Calculated properties

Task: estimate the DFT (r2SCAN) result for Pd substituting for Co at the type-B CoSi2(111)/Si(111) interface (1.95×10¹⁴ atoms/cm²) (remark: the contact is strongly strained; an idealized interface; this method failed its lab check).
Answer: interface segregation energy with respect to a bulk-like site in CoSi2 0.56 eV